When an O vacancy with added H near the interface of amorphous ZrO2 on amorphous Al2O3 (5.4 Å into the amorphous ZrO2 from interface 1) is calculated with hybrid DFT (HSE06) (remark: one site in one model; includes a wider rearrangement of the stack; its depth differs with its charge; not checked against measurements), the E_bind (> 0 if bound) relative to interstitial H 5.8 Å into amorphous ZrO2, EF at CBM (a-ZrO2) is 0.77 eV.